compound  space group  method  result
V12Au3Al  Pmmm  DFT-r2SCAN  average Bader charge of V 0.54 e; average Bader charge of Au -2.03 e; average Bader charge of Al -0.36 e
Zr4MnIr3  I4/mmm  DFT-r2SCAN  EFG Vzz (Zr) -2.16 ×10²¹ V/m²; quadrupole asymmetry parameter for zirconium 0.43; Zr quadrupolar coupling constant CQ (absolute value) 9.21 MHz; highest NQR transition frequency for Zr 2.67 MHz; EFG Vzz (Mn) 0.26 ×10²¹ V/m²; quadrupole asymmetry parameter for manganese 0.00